Calculated properties

cadmium tin telluride Cd3SnTe4 (space group #121) by HSE06 => calculated min. direct gap 2.026 eV, hole effective mass (harmonic mean over directions) 0.607 m0
calcium gold aluminum germanide CaAuAl4Ge2 (space group #166) by r2SCAN => unit-cell edge length a 4.188 Å, c lattice constant 32.04 Å, mass density 5.019 g/cm3, mean nearest-neighbour distance 2.629 Å